Computed values

ZnO, Pb incorporated on the Zn sublattice, neutral, averaged over directions; PBEsol (partly with r2SCAN force constants) + T-matrix and Boltzmann transport (remark: the same calculation in r2SCAN missed its lab check); κ$_{L}$ at 300 K with 1 × 10¹⁷ defects/cm³ 46.2 W m⁻¹ K⁻¹; phonon heat conductivity for 1 × 10¹⁸ defects per cubic centimetre at 300 K 45.1 W m⁻¹ K⁻¹; 300 K lattice thermal conductivity at a defect density of 1E19 cm-3 39.1 W m⁻¹ K⁻¹; lattice thermal conductivity at 300 K for a defect concentration of 1 × 10²⁰ cm⁻³ 24.5 W m⁻¹ K⁻¹; phonon heat conductivity for 1 × 10²¹ defects per cubic centimeter at 300 K 8.85 W m⁻¹ K⁻¹
GaN, Mg incorporated on the Ga sublattice paired with F in an interstitial position, charge -1, spin 1/2, about Cs symmetry, nucleus: Ga with 4 N at 1.89 to 1.96 Å, 1.89 Å from the atom with the most spin; r2SCAN on HSE06 geometries; e²qQ/h for ⁶⁹Ga 18.5 MHz; spin density integrated over the atom's Voronoi cell -0.004 electrons
α-cristobalite SiO2(101) with 2.4 OSiMe3 and 2.4 OH per nm², etch step (*O)Si(CH3)3 + HF(g) + HF(g) → (*O)SiF(CH3)2 + CH4(g) + HF(g) (HF replacing CH3, with a second HF as the proton's relay), 1.63 nm² cell; HSE06-D3(BJ)//r2SCAN+rVV10 (remark: not checked against measurements; a better way to the gas may need less); co-desorption energy of the two gaseous products 0.45 eV
perovskite cell of 8 BaZrO$_{3}$ units with 1 of its zirconium atoms replaced by germanium, stress-free, space group C2/m, pseudocubic axes a ≤ b ≤ c, single domain at 0 K and fixed strain; PBEsol (remark: the same calculation in r2SCAN+rVV10 missed its lab check; its symmetry isn't settled); lowest principal static k-value 51.8; second-largest principal static dielectric constant 53.7; maximum static dielectric eigenvalue ε$_{max}$ 58.1